r²SCAN gives N on Si's site with added H near the interface of SiO2 on Si(001) (2.8 Å into the Si from interface 1) (remark: one site in one model; this method missed its lab check) a Si-H bond length (charge state 0) of 1.483 Å, a harmonic Si-H stretch wavenumber (charge state 0) of 2225 cm-1, an anharmonic Si-H stretch wavenumber (charge state 0) of 2152 cm-1, a harmonic Si-D stretch wavenumber (charge state 0) of 1601 cm-1 and an anharmonic Si-D stretch wavenumber (charge state 0) of 1563 cm-1.